Computed values

r²SCAN+rVV10 predicts that NaBr(110)/ZnAl<sub>2</sub>O<sub>4</sub>(110), coincidence cell 2 has a separation work of 0.728 J/m^2, a shortest distance across the interface of 2.10 Å and a dipole potential step across the interface of -1.50 eV.

r²SCAN+rVV10 predicts that two-layer Nb<sub>2</sub>PdS<sub>6</sub> (remark: this method failed a lab check: work of separation) has an interfacial work of separation of 0.347 J/m^2.

r²SCAN+rVV10 predicts that Fd-3m NdMg2(111) on F-43m BAs(111)A, fit 3 (remark: this method failed a lab check: work of separation) has a separation work of 2.90 J/m^2.

r2SCAN gives trirutile Al<sub>2</sub>TeO<sub>6</sub> an atomic volume of 10 Å³/atom.

r2SCAN predicts that Lu<sub>3</sub>InO (Pm-3m) has a crystallographic density D<sub>x</sub> of 10.92 g/cc, a decomposition energy ΔE<sub>d</sub> (compound minus competing phases) of 92 meV/atom, a cohesive energy E<sub>c</sub> of 5.09 eV atom⁻¹ and a total density of states (TDOS) at E<sub>F</sub> of 0.64 per eV per atom.

r²SCAN+rVV10 with HSE06 band edges predicts that a TaS<sub>2</sub> contact to TiS<sub>3</sub> monolayer (remark: this method failed a lab check: a barrier's change between two contacts, against spectra) has an n-SBH of 0.927 eV and a p-SBH of 0.189 eV.

r²SCAN+rVV10 predicts that PtGe(001)/MgCl<sub>2</sub>(0001) (remark: this method failed a lab check: work of separation) has a separation work of 0.291 J/m^2.

r²SCAN+rVV10 with HSE06 band edges predicts that HfSiO<sub>4</sub>(100) deposited on Al<sub>4</sub>C<sub>3</sub>(0001) has a hole barrier from HfSiO<sub>4</sub> into Al<sub>4</sub>C<sub>3</sub> of -4.93 eV and an electron barrier from Al<sub>4</sub>C<sub>3</sub> into HfSiO<sub>4</sub> of 0.219 eV.

r²SCAN+rVV10 with HSE06 band edges gives MgO(100) deposited on RuGa<sub>2</sub>(111) a hole barrier from MgO into RuGa<sub>2</sub> of -3.68 eV and an electron barrier from RuGa<sub>2</sub> into MgO of 2.43 eV.

r2SCAN gives CaGeN2 (I-42d) an atomic volume of 13 Å³/atom.

r²SCAN+rVV10 gives TiO<sub>2</sub>(110) (P4<sub>2</sub>/mnm)/cubic GaN(110), coincidence cell 2 a separation work of 0.482 J/m^2, a shortest distance across the interface of 2.08 Å and a dipole potential step across the interface of -0.690 eV.

r²SCAN+rVV10 gives InGaN<sub>2</sub>(100) [wurtzite (11-20)]/InN(10-10) a separation work of 1.68 J/m^2, a shortest distance across the interface of 2.16 Å and a dipole potential step across the interface of -0.297 eV.

r2SCAN predicts that Ba on CdS(000-1) has an interfacial energy of -4.83 J/m^2.

r²SCAN+rVV10 with HSE06 band edges gives Fm-3m Xe(100) on Pm-3m Ca3BiN(100) a hole barrier from Xe into Ca<sub>3</sub>BiN of -6.24 eV and an electron barrier from Ca<sub>3</sub>BiN into Xe of 0.0211 eV.

a fit to the RPA's screening (on r²SCAN's bands) predicts that delafossite CuGaO2 (R-3m) has a screening wave vector of 1.41 Å⁻¹.

r2SCAN gives the (041) facet of PaNi<sub>2</sub>OsBe<sub>2</sub> (Cmmm) (treated as non-magnetic) a work function φ of 4.3 eV.

r²SCAN+rVV10 predicts that TiSi<sub>2</sub>(010) (Cmcm)/InF<sub>3</sub>(11-20), coincidence cell 2 (remark: this method failed a lab check: work of separation) has a separation work of 2.11 J/m^2.

r²SCAN+rVV10 predicts that MgCl<sub>2</sub>(0001)/TeO<sub>3</sub>(0001) has a separation work of 0.192 J/m^2, a shortest distance across the interface of 2.93 Å and a dipole potential step across the interface of -0.250 eV.

r2SCAN predicts that V on Si(110) has an interfacial energy of -0.0244 J/m^2.

r²SCAN+rVV10 with HSE06 band edges gives Cm InGa3N4(010) [wurtzite (11-20)] on I-4 ZnAl2Se4(100) a hole barrier from InGa<sub>3</sub>N<sub>4</sub> into ZnAl<sub>2</sub>Se<sub>4</sub> of 2.05 eV and an electron barrier from ZnAl<sub>2</sub>Se<sub>4</sub> into InGa<sub>3</sub>N<sub>4</sub> of 1.01 eV.

r²SCAN+rVV10 predicts that Ho<sub>4</sub>Pt<sub>9</sub>Al<sub>24</sub> (P-1) (partner: Mg(0001)) has a work of adhesion to Mg(0001) (r2SCAN+rVV10) of 1.62 J/m^2, a wetting ratio W<sub>ad</sub>/2γ with Mg(0001) (r²SCAN+rVV10) of 1.14 and an interfacial energy γ with the magnesium (0001) surface calculated using r2SCAN+rVV10 of 0.69 J/m^2.

r²SCAN+rVV10 predicts that Fm-3m CaTe(100) on R-3m CuInO2(01-12) has a separation work of 0.718 J/m^2, a shortest distance across the interface of 2.48 Å and a dipole potential step across the interface of -0.336 eV.

HSE06 + spin-orbit coupling predicts that the interface of InGaAs (50% In) with In<sub>0.4375</sub>Al<sub>0.5625</sub>As<sub>0.9375</sub>Sb<sub>0.0625</sub> on a (001) InP substrate has an electron barrier from In<sub>0.5</sub>Ga<sub>0.5</sub>As into In<sub>0.4375</sub>Al<sub>0.5625</sub>As<sub>0.9375</sub>Sb<sub>0.0625</sub> of 0.540 eV, a hole barrier from In<sub>0.5</sub>Ga<sub>0.5</sub>As into In<sub>0.4375</sub>Al<sub>0.5625</sub>As<sub>0.9375</sub>Sb<sub>0.0625</sub> of 0.181 eV, a theoretical band gap of In<sub>0.5</sub>Ga<sub>0.5</sub>As of 0.652 eV and a theoretical band gap of In<sub>0.4375</sub>Al<sub>0.5625</sub>As<sub>0.9375</sub>Sb<sub>0.0625</sub> of 1.37 eV.

HSE06 + spin-orbit coupling predicts that the interface of In<sub>0.8125</sub>Ga<sub>0.1875</sub>As<sub>0.5625</sub>P<sub>0.4375</sub> with InAlAs (43.75% In) on a (001) InP substrate has an electron barrier from In<sub>0.8125</sub>Ga<sub>0.1875</sub>As<sub>0.5625</sub>P<sub>0.4375</sub> into In<sub>0.4375</sub>Al<sub>0.5625</sub>As of 0.507 eV, a hole barrier from In<sub>0.8125</sub>Ga<sub>0.1875</sub>As<sub>0.5625</sub>P<sub>0.4375</sub> into In<sub>0.4375</sub>Al<sub>0.5625</sub>As of 0.140 eV, a theoretical band gap of In<sub>0.8125</sub>Ga<sub>0.1875</sub>As<sub>0.5625</sub>P<sub>0.4375</sub> of 0.880 eV and a theoretical band gap of In<sub>0.4375</sub>Al<sub>0.5625</sub>As of 1.53 eV.